{"formula": "NiPdFe3Mn", "sg": "#6", "xc": "DFT (LDA)", "density of states within about 0.2 eV of the Fermi energy [states/eV per atom]": 1.379, "spin polarization near EF [%]": 13.86, "largest single-site spin moment (m_max) [μB]": 2.343}
{"formula": "Hf2VS6", "sg": "R-3", "case": "-1.5% biaxial strain in the (0001) plane", "xc": "r²SCAN+D3(BJ)", "magnetic moment per atom [μB per atom]": 0.1}
{"formula": "Xe (xenon)", "sg": "#229", "case": "at a pressure of 1 GPa", "xc": "rVV10", "average volume per atom [Å³ per atom]": 49}
{"formula": "EuSe2 (europium diselenide)", "sg": "#129", "xc": "OFR2", "density of states within about 0.2 eV of the Fermi energy [states/eV per atom]": 1.475, "spin polarization near EF [%]": 88.84, "largest single-site spin moment (m_max) [μB]": 6.131}
{"formula": "Ag2CoLa4", "sg": "#12", "case": "at a pressure of 6 GPa", "xc": "DFT-PBEsol", "density of states within about 0.2 eV of the Fermi energy [states/eV per atom]": 0.931}
{"formula": "Ga2SrBaF10", "sg": "#5", "xc": "rSCAN", "calculated energy gap [eV]": 6.7}
{"formula": "NiAg2Cu2Ir2", "sg": "P1", "case": "Cm order with 46% unlike pairs", "xc": "HSE12s", "remark": "doubtful: the average over energy may be far from the value at the Fermi level itself, and can even change the other way", "density of states within about 0.4 eV of the Fermi energy [states/eV per atom]": 0.510}
{"formula": "MoBaSe3", "sg": "#221", "xc": "DFT-r2SCAN", "density of states within about 0.2 eV of the Fermi energy [states/eV per atom]": 0.691}
{"formula": "Zn2CoMn", "sg": "#139", "case": "at a pressure of 6 GPa", "xc": "WC", "density of states within about 0.2 eV of the Fermi energy [states/eV per atom]": 0.567, "Fermi velocity averaged over the Fermi surface [10⁵ m/s]": 4.246, "spin polarization near EF [%]": -37.07, "largest single-site spin moment (m_max) [μB]": 3.072}
{"formula": "AuFe", "sg": "#221", "xc": "DFT-PBEsol", "remark": "not the ground state", "magnetic moment per atom [μB per atom]": 1.4}
{"formula": "Al2SSe2", "sg": "I41md", "xc": "SevenNet-0 (machine-learned potential)", "wavenumber of the lowest-lying optical phonon at the Brillouin zone centre (negative if imaginary) [cm-1]": 61.96}
{"formula": "AlAgMo2O8", "sg": "P-3m1", "xc": "DFT-PBEsol", "electron effective mass m* [m_0]": 1.86}